Computed values

PBEsol+DMFT predicts that TiSnPt2S8 in P2/m has a maximum dynamically screened moment of a d shell in the paramagnetic state of 0.024 μ_B, a maximum short-time (τ = 0) d-shell moment of 1.415 μ_B and a quasi-particle mass in units of the bare band mass of 1.016. HSE06+D3 predicts that C14H10N4O4 in P-1 (P = 0.5 GPa) has a computed E_gap of 4.23 eV. r²SCAN gives Sr4TeSe3 in I4/mmm a ΔH_f of -2.26 eV/atom. HSE06+D3(BJ) predicts that C5H5ClIAs in P21/m (remark: without LO-TO splitting) has a highest Γ-point phonon frequency of 3216 cm^-1. LDA gives CrB-type ScSi in Cmcm (at 2 GPa) a N(E) within ~0.2 eV of E_F of 0.542 states/eV per atom and a Fermi velocity averaged over the Fermi surface of 4.121 10⁵ m/s. r²SCAN predicts that Mo6MnFeAl4C4 in Cm (uniaxial [010] strain of +2.4%, laterally clamped) has a N(E) within ~0.4 eV of E_F of 0.471 states/eV per atom, an electron spin polarization in an energy window around E_F of -17.16 %, a highest spin magnetic moment among all atomic sites of 2.338 μ_B, a strain energy of 7.450 meV per atom and a uniaxial stress (tension positive) of 7.487 GPa. PET-OMat-S (machine-learned potential) predicts that TiReAs2 in Pmc21 has a G_H of 77.62 GPa, an E_Hill of 198.1 GPa, a Voigt-Reuss-Hill Poisson ratio ν_VRH of 0.276, a longitudinal sound speed in the polycrystalline material of 5.081 km s⁻¹, a transverse elastic wave velocity in the polycrystal of 2.827 km s⁻¹ and a Debye temperature derived from elastic moduli of 368.8 K. PET-OMat-S (machine-learned potential) predicts that Cd5SSeTe3 in R3m (+3% isotropic strain within the (0001) plane) has an average volume per atom of 34.1 A^3/atom. PBEsol predicts that U2W in I4/mmm has a ΔH_f of 0.23 eV/atom. PBEsol predicts that Ru6Zn5Sn in Cmmm has an average volume per atom of 13.8 A^3/atom. Stillinger-Weber (force field) predicts that Cd3ZnS2Te2 in R3m has an average volume per atom of 27.8 A^3/atom. r²SCAN predicts that Ag2ScTlS4 in I-4 has a ΔH_f of -0.75 eV/atom.